DFT results

Calculations on rhombohedral RbGeI3 [R3m] with PBEsol (remark: without LO-TO splitting) yield a highest phonon wavenumber at q = 0 (without LO–TO splitting) of 84 1/cm.

Calculations on orthorhombic B2VW [No. 25] with PET-OMAD-S (machine-learned potential) (remark: doubtful: it relaxed to a cell whose proportions differ from the given one's by over 8%; without LO-TO splitting) yield a highest phonon wavenumber at q = 0 (without LO–TO splitting) of 990 1/cm.